{"formula": "bare Mo(110) surface", "case": "surface Mo atom (bonded to 10 Mo, and to N of the adsorbate; level with the adsorbate-free surface's top heavy atom; one of 3 alike) beside intact adsorbed N2O, surface coverage 0.89 nm⁻²", "xc": "r2SCAN+rVV10", "remark": "at best metastable, as a reacted form is lower", "d_min(Mo–Mo) [Å]": 2.65, "d_max(Mo–Mo) [Å]": 3.42, "Mo–N bond length to the adsorbate [Å]": 2.08}
{"formula": "amorphous In-Ga-Zn oxide (In:Ga:Zn = 4:2:3)", "case": "O atom (neighbours In at 2.16 Å (which has 5 O), In at 2.17 Å (6 O), In at 2.20 Å (6 O), In at 2.26 Å (6 O)), defect-free, quenched sample 2", "xc": "r2SCAN meta-GGA", "remark": "not checked against measurements; a learned potential made the glass", "initial-state O 1s core-level shift (CLS) from the mean O binding energy in the defect-free film [eV]": -0.44}
{"formula": "gaseous NbF4Cl", "case": "name: chlorotetrafluoroniobium", "xc": "ωB97M-V//ωB97X-D3(BJ)", "Nb 4d character of the excess-electron orbital in the relaxed anion [%]": 67, "F 2p character of the excess-electron orbital in the relaxed anion [%]": 15, "Cl 3p character of the excess-electron orbital in the relaxed anion [%]": 8, "weight of the relaxed anion's excess-electron orbital outside the span of the occupied free-atom shells [%]": 9, "rms radius of the anion orbital holding the extra electron after geometry relaxation [Å]": 1.4}
{"formula": "clean Ru(0001) surface after uptake of 15.9 N atoms/nm²", "case": "reaction 1/2 N2(g) → N(surface), lateral cell area of 0.76 nm²", "xc": "r2SCAN+rVV10", "remark": "this method missed its lab check; a rebuilt layer, which a real surface needn't reach", "avg. reaction energy, zero to current coverage [eV]": -0.17, "avg. reaction energy, initial coverage 11.9 nm⁻², final coverage as stated [eV]": 0.47}